Within HSE, the vacancy–Sn complex (V_O–Sn_In) in c-indium oxide (In site with O coordination number 6 and average bond distance 2.19 Å, supercell moment 1 μB for charge +2, 0 μB for charge +1) (remark: one charge is never the lowest (negative U); the pair isn't bound at some charges; from an extrapolated curve; such values missed their lab check) is found to have a relaxation energy (charge +1, from the geometry of charge +2) of 0.59 eV and a Huang Rhys factor (charge +1, from the geometry of charge +2) of 21.

As on Al's site in wurtzite AlN in P63mc (net spin 1 μB at charge -1 and 0 μB at charge -2) was studied in r²SCAN (remark: one charge is never the lowest (negative U); such values missed their lab check), where its relaxation energy (charge -1, from the geometry of charge -2) equals 0.89 eV, its Huang Rhys factor (charge -1, from the geometry of charge -2) equals 18, its effective phonon energy (charge -1, along the -1/-2 configuration coordinate) equals 43 meV, its relaxation energy (charge -2, from the geometry of charge -1) equals 0.97 eV, its Huang Rhys factor (charge -2, from the geometry of charge -1) equals 19 and its effective phonon energy (charge -2, along the -1/-2 configuration coordinate) equals 44 meV.

P on In's site in zinc-blende InP in F-43m (net spin 0 μB at charge +2 and 1 μB at charge +1) was studied in HSE (remark: such values missed their lab check), where its relaxation energy (charge +2, from the geometry of charge +1) equals 0.53 eV, its Huang Rhys factor (charge +2, from the geometry of charge +1) equals 25, its effective phonon energy (charge +2, along the +2/+1 configuration coordinate) equals 21 meV, its relaxation energy (charge +1, from the geometry of charge +2) equals 0.27 eV, its Huang Rhys factor (charge +1, from the geometry of charge +2) equals 19 and its effective phonon energy (charge +1, along the +2/+1 configuration coordinate) equals 13 meV.

The Ni–In complex (Ni_i–In_Si) in silicon-I (spin magnetic moments of 1 and 0 μB in charge states 0 and -1, respectively, metastable in charge state 0) was studied in DD-r2SCAN (remark: depends on the cell's size; such values missed their lab check), where its relaxation energy (charge 0, from the geometry of charge -1) equals 0.02 eV, its Huang Rhys factor (charge 0, from the geometry of charge -1) equals 0.94, its effective phonon energy (charge 0, along the 0/-1 configuration coordinate) equals 21 meV, its relaxation energy (charge -1, from the geometry of charge 0) equals 0.03 eV, its Huang Rhys factor (charge -1, from the geometry of charge 0) equals 1.1 and its effective phonon energy (charge -1, along the 0/-1 configuration coordinate) equals 23 meV.